bare Cu(111), surface Cu atom (bonded to 9 Cu, and to Cl of the adsorbate; 0.1 Å above the adsorbate-free surface's top heavy atom; one of 6 alike) beside reacted InCl3 (split into ClIn (on Cu) and 2 × Cl (on Cu)), coverage 1.14 per nm²; RPBE ΔSCF on r2SCAN+rVV10 geometries (remark: its lab check passed, but had no case like this; other products may be lower); core-level Cu 2p3/2 binding energy (from the Fermi level, calibrated to one measured line) 932.56 eV; core-level Cu 2p3/2 binding-energy shift (relative to the substrate's own line) -0.25 eV